Compound; Space group; Case; Theory; Remark; Result
BiSbOS2; Cmc21; -; MACE-MPA-0 (machine-learned potential); -; "Hill-averaged shear modulus G_H 13.73 GPa; Young's modulus (Voigt–Reuss–Hill average) 34.69 GPa; highest Γ-point phonon frequency of the simulation cell 415.7 cm⁻¹; Poisson's ratio (Voigt–Reuss–Hill average) 0.264; longitudinal sound velocity v_l (polycrystalline) 2.680 km/s; aggregate shear-wave velocity V_S 1.518 km/s"
YNi2Al2; I4/mmm, tetragonal; (100) surface plane, slab thickness = 5.9 Å; DFT (PBEsol); -; surface formation energy 1.7 J m⁻²
MnFe4Ni5; P4/m, tetragonal; -; DFT (r2SCAN); -; ΔE_f -0.1 eV atom⁻¹
Sc4InBiN2; P-6m2; (11-20) surface, 8.2 Å film; r2SCAN+SOC; doubtful: it includes the strain energy of another functional's geometry; surface formation energy 1.2 J m⁻²
Mg3Au4Zn; P4/mmm; (110) surface, 4.6 Å film; DFT (r2SCAN); -; E_vac − E_F 4.1 eV
TaWN; P3m1; (11-20) surface, 7.6 Å film; DFT (r2SCAN); -; density of electronic states g(E) within roughly 0.2 eV on either side of the Fermi level 0.592 states/eV per atom
CdC4N2H4Cl2; C2/m, monoclinic; (100) surface plane, slab thickness = 5.8 Å; DFT (r2SCAN); -; VBM depth below vacuum 6.6 eV
MgZr4Se8; C2/m, monoclinic; Te dopant on a Se site (site 1 of 3), sublattice concentration 1/16; MS0; -; density of electronic states g(E) within roughly 0.4 eV on either side of the Fermi level 0.391 states/eV per atom